With phonons alone in r²SCAN, at 300 K, we obtain for Ti3BeB5 (space group Amm2) (spin-orbit: if heavy) a resistivity due to electron-phonon scattering at room temperature of 9.20 micro-ohm cm and an electronic mean free path ℓ at room temperature from r²SCAN, with any spin–orbit coupling correction included of 16.5 nm.
Calculations on inverse Heusler Fe2CoSi with phonons alone in PBEsol, with the spins held in order, at 300 K yield a resistivity due to electron-phonon scattering at room temperature of 10.27 micro-ohm cm and an electron mean free path due to electron-phonon scattering at room temperature of 15.5 nm.